Computed values

a 5-layer stack of BN in Ab Ca Ab Bc Ca stacking (stacking listed bottom to top, anions in uppercase) was studied in HSE06 on r2SCAN+rVV10 geometries (remark: not checked against measurements), where its avg. ESP at layer 2 atoms minus avg. ESP at layer 1 atoms (bottom-up numbering) equals -87.8 mV, its avg. ESP at layer 3 atoms minus avg. ESP at layer 2 atoms (bottom-up numbering) equals 115.1 mV, its avg. ESP at layer 4 atoms minus avg. ESP at layer 3 atoms (bottom-up numbering) equals 117.5 mV and its avg. ESP at layer 5 atoms minus avg. ESP at layer 4 atoms (bottom-up numbering) equals 91.7 mV. 3-layer MoS₂ with AbA BcB AbA stacking (stacking listed bottom to top, anions in uppercase) was studied in rev-vdW-DF2 (remark: not checked against measurements), where its avg. ESP at layer 2 atoms minus avg. ESP at layer 1 atoms (bottom-up numbering) equals -51.4 mV and its avg. ESP at layer 3 atoms minus avg. ESP at layer 2 atoms (bottom-up numbering) equals 51.4 mV.